Compound & Symmetry & System & Functional & Remark & Result \\
\hline
HgGa4Bi4Te & R3m & on the lattice of HgGa4Sb4Te & HISS & - & theoretical band gap Eg 0.00 eV \\
YSc3Al4Sn4 & Cm & - & r2SCAN meta-GGA & - & density 5.108 g/cm3; average nearest-neighbor distance 2.892 Å; lattice parameter a 8.267 Å; b-axis length 11.76 Å; lattice constant c 5.775 Å; β (conventional cell) 111.0 degrees \\
La2 O7 Ti2 & No. 12 & - & PET-OMAD-S (machine-learned potential) & doubtful: it relaxed to a cell whose proportions differ from the given one's by over 8% & min. optical phonon freq. at Γ (imag. as negative) 84.45 cm-1 \\
9R-BaRuO3 & No. 166 & -1.2% uniaxial strain along [11-20] & DFT (PBEsol) & - & total energy per atom referenced to zero strain 0.903 meV per atom; longitudinal stress in uniaxial tension (+) or compression (−) -1.803 GPa \\
ordered MgS0.4Te0.6 & No. 119 & +5.4% shear strain between [110] and [001] & DFT (PBEsol) & - & min. optical phonon freq. at Γ (imag. as negative) 39.19 cm-1; average high-frequency dielectric constant 5.285; directionally averaged long-wavelength refractive index 2.299 \\
ordered Hg0.125Zn0.875S & No. 156 & - & r2SCAN meta-GGA & doubtful & κL along the c axis at 300 K 1.829 W/mK \\
Ir1 Rh1 Ti2 & No. 225 & - & DFT (PBEsol) & - & near-Fermi-level density of states (DOS, window half-width ≈ 0.2 eV) 1.321 states/eV per atom; mean magnitude of the group velocity on the Fermi surface 3.279 10⁵ m/s; direction-averaged ωp 5.926 eV; ρ × λ (directional average) 5.694 10⁻¹⁶ Ω m² \\
Cu3 Si2 & No. 166 & +1.12% shear strain between [0001] and [1-100] & DFT (PBEsol) & - & near-Fermi-level density of states (DOS, window half-width ≈ 0.2 eV) 0.268 states/eV per atom; total energy per atom referenced to zero strain 0.313 meV per atom; τ_shear 0.734 GPa \\
LaCoAl5 & P4/mmm & at 1.5 GPa & N12-SX & - & theoretical band gap Eg 0.00 eV \\
C1 Hf3 N3 Ti1 & No. 123 & - & r2SCAN meta-GGA & - & near-Fermi-level density of states (DOS, window half-width ≈ 0.2 eV) 0.305 states/eV per atom \\
Pd1 Sb1 V6 & No. 200 & - & DFT (PBEsol) & - & E_form -0.14 eV/atom \\
rhombohedral KNbO3 & R3m & +2% biaxial strain in the (0001) plane & r2SCAN meta-GGA & - & total energy per atom referenced to zero strain 8.806 meV per atom; direction-averaged in-plane stress σip (positive for tension) 5.188 GPa \\
CaIrAl4Si2 & P4/mmm & - & DFT (PBEsol) & - & atomic volume 17.8 Å³ per atom \\
B1 S3 Sc4 & No. 65 & - & HSE06 hybrid DFT & - & Debye temperature ΘD from the average sound velocity 597.5 K \\
Ta4 V1 W1 & No. 123 & - & PET-MAD-S 1.6 (machine-learned potential) & - & Hill shear modulus 53.07 GPa; polycrystalline Young's modulus (Hill) 143.2 GPa; elastic stiffness constant C11 218.0 GPa; elastic stiffness constant C12 127.4 GPa; elastic stiffness constant C13 127.9 GPa; elastic stiffness constant C33 217.2 GPa \\
BaPt3 & R-3m & - & r2SCAN+SOC & - & atomic volume 24.6 Å³ per atom \\
Al4 Ir5 Mo1 & No. 123 & - & HSE06 hybrid DFT & - & theoretical band gap Eg 0.00 eV \\
Ga1 Ge1 P1 & No. 156 & +4.5% shear strain between [0001] and [11-20] & r2SCAN+D3(BJ) & - & theoretical band gap Eg 0.86 eV \\
Al1 H3 K3 Sb3 Sc2 & No. 146 & - & DFT (PBEsol) & - & bulk modulus K 21 GPa \\
Mg1 S2 Te4 Zn5 & No. 8 & - & r2SCAN+rVV10 & doubtful & hole effective mass mh* harmonically averaged over directions 0.296 mₑ \\
Ge1 Mg1 O6 Y2 & No. 148 & - & BLYP & - & atomic volume 12.0 Å³ per atom \\
CsI2 & C2/m & -1% biaxial strain in the (100) plane & DFT (PBEsol) & without LO-TO splitting & maximum zone-center phonon frequency (no LO-TO splitting) 160 cm-1 \\
InGa2AlSb4 & R3m & - & r2SCAN meta-GGA & without LO-TO splitting & maximum zone-center phonon frequency (no LO-TO splitting) 319 cm-1 \\
Ni5Al3 & Cmmm & - & r2SCAN+rVV10 & - & atomic volume 11.3 Å³ per atom \\
Be1 Cd4 S5 & No. 119 & - & SevenNet-l3i5 (machine-learned potential) & - & Hill shear modulus 18.30 GPa; polycrystalline Young's modulus (Hill) 49.80 GPa; elastic stiffness constant C11 84.85 GPa; elastic stiffness constant C12 34.61 GPa; elastic stiffness constant C13 53.28 GPa; elastic stiffness constant C33 89.71 GPa \\
C2 Co1 Lu1 & No. 38 & - & HSE12 & doubtful: the differences between the cells may be largely numerical noise or rounding; without LO-TO splitting & maximum zone-center phonon frequency (no LO-TO splitting) 1398 cm-1 \\
LaAg4Ga2 & I4/mmm & - & PET-OMat-S (machine-learned potential) & - & atomic volume 20.1 Å³ per atom \\
RbNa2BiBr6 & R3 & - & PET-MAD-S 1.6 (machine-learned potential) & - & elastic stiffness constant C44 6.56 GPa; VRH Poisson's ratio 0.340; polycrystalline longitudinal sound velocity 2.392 km/s; transverse wave speed cT in a polycrystalline solid 1.179 km/s; Debye temperature ΘD from the average sound velocity 120.9 K \\
SrMoAsO6 & P312 & - & HSE06 hybrid DFT & - & atomic volume 13.4 Å³ per atom \\
O3 Sr1 Zr1 & No. 161 & - & HSE06 hybrid DFT & - & theoretical band gap Eg 5.37 eV \\
Lu1 Nb2 O8 Sc1 & No. 119 & - & DFT (PBEsol) & without LO-TO splitting & maximum zone-center phonon frequency (no LO-TO splitting) 923 cm-1 \\
Pb1 S3 Te1 Zn3 & No. 6 & - & HSE06 hybrid DFT & - & average distance between S and its 3 nearest neighbours 2.428 Å \\